underdense amorphous InGaZnO4 of density 5.24 g/cm³, O atom (bonded to 1 In and 2 Ga; 3.31 Å from the defect) at an O vacancy holding two H (charge 0; as two H on metals; the missing O was bonded to 2 Ga and 1 Zn; nearest metals Ga at 1.9 Å, Zn at 2.1 Å, Ga at 2.2 Å, In at 3.4 Å and Ga at 3.7 Å)
functional: r2SCAN meta-GGA
remark: such values missed their lab check; a learned potential made the glass
electric quadrupole coupling constant C_Q of the O-17 nucleus: 5.83 MHz
EFG asymmetry parameter η: 0.34

amorphous oxide with a metal composition of In:Ga:Zn = 4:2:3, O atom (bonded to 3 In and 1 Zn; 3.21 Å from the defect) at interstitial H (charge +1; as a hydroxyl; nearest metals In at 2.7 Å, Ga at 2.7 Å, In at 2.8 Å, In at 2.8 Å and Ga at 3.2 Å)
functional: LAK on r2SCAN geometries
remark: such values missed their lab check; a learned potential made the glass
electric quadrupole coupling constant C_Q of the O-17 nucleus: 2.23 MHz